[r2SCAN] NbO₄Os [Cmmm], +2% uniaxial strain along [100]: strain averaged over the two transverse directions = -0.669 %
[SevenNet-l3i5 (machine-learned potential)] CrMoN₅W₃ [P3m1], +0.5% uniaxial strain along [0001]: strain energy = 0.455 meV atom⁻¹, stress along the uniaxial loading direction (positive for tension) = 2.840 GPa